DFT results

We ran r²SCAN with half a core hole on an O atom (neighbours Ga at 1.93 Å (which has 5 O), Ga at 1.95 Å (4 O), Zn at 2.01 Å (4 O), Zn at 2.22 Å (4 O); 2.64 Å from the defect) at an O vacancy (charge 0; the missing O was bonded to 1 Ga and 3 Zn; nearest metals Zn at 1.4 Å, Zn at 1.8 Å, Zn at 2.1 Å, Ga at 2.2 Å and Ga at 3.5 Å) in amorphous Ga-Zn oxide (Ga:Zn = 1:1) (remark: such values missed their lab check; a learned potential made the glass) and found that its O K-edge XAS onset shift vs. the same atom in the defect-free structure is -0.36 eV and its E_centroid(with defect) − E_centroid(without defect) for the same atom's O K-edge absorption is -0.21 eV. We ran DFT (r2SCAN) on an O atom (bonded to 2 In, 1 Ga and 1 Zn; 3.97 Å from the defect) at an O vacancy holding two H (charge +2; as one H on metal and a hydroxyl; the missing O was bonded to 2 In and 1 Ga; nearest metals In at 2.0 Å, In at 2.1 Å, Ga at 2.8 Å, Ga at 3.0 Å and Ga at 3.4 Å) in amorphous phase of In-Ga-Zn-O with 3:2:1 cation stoichiometry (remark: such values missed their lab check; a learned potential made the glass) and found that its ¹⁷O quadrupolar coupling constant C_Q is -2.71 MHz and its EFG asymmetry parameter η is 0.81. When hexagonal WC (tungsten monocarbide) [P-6m2, #187] (WC-type phase, hydrostatically compressed to 8 GPa, then sheared along [1-100] on (0001), other stresses kept at their preload values, stress and strain measured from the preloaded state) is calculated with RPBE, the shear stress (true) at 15.7% applied shear strain is 35.8 GPa, the shear stress (true) at 17.5% applied shear strain is 35.0 GPa and the shear stress (true) at 21% applied shear strain is 31.6 GPa. We ran TASK on r²SCAN geometries on SiGe (F-43m) with Mg on 6.25% of the Ge sites (1.5×10²¹ cm⁻³) (ordered alloy, periodic array of neutral dopants, at the undoped r2SCAN lattice, no spin-orbit coupling) (remark: the same calculation in HSE06 missed its lab check) and found that its theoretical doping-induced band gap change between the host-like band edges is -0.318 eV.